Computed values

ordered In0.25Ga0.75Se (P3m1), uniaxial [11-20] strain of +2.4% by PET-OMAD-S+D3(BJ) (machine-learned potential) => frequency of the lowest Γ-point optical mode (negative values denote imaginary frequencies) 22.88 cm^-1
SnSi5C6 (P3m1) by MACE-MPA-0 (machine-learned potential) => frequency of the lowest Γ-point optical mode (negative values denote imaginary frequencies) 84.36 cm^-1